DFT results

Compound  System  Theory  Remark  Result
a free-standing (001) film of 6 cation layers cut from polar orthorhombic (Pca21) HfO2  polar axis c, with 1 × (O replaced by N on the positive face and H⁺ added on the negative face) per 26 Å² cell  LDA on r²SCAN+rVV10 geometries  not checked against measurements; rough, as the bare film leaves this phase  reaction energy ΔE_r of the bare film with NH3, releasing H2O, per pair of charges placed on the faces (negative if exothermic) 2.416 eV
freestanding (011)-oriented nonpolar Pbcn ZrO2 thin film with a thickness of 8 cation layers  3 adsorbed H2O per face per 38 Å² surface unit cell, indices based on a 5.0 × 5.6 × 5.2 Å unit cell  one-shot HSE06 on r²SCAN+rVV10 orbitals and geometries  the same calculation in r2SCAN+rVV10 missed its lab check; the Pbcn crystal isn't quite a minimum; rough, as the bare film leaves this phase  [E(slab + n H2O) − E(bare slab) − n E(H2O)]/n -1.263 eV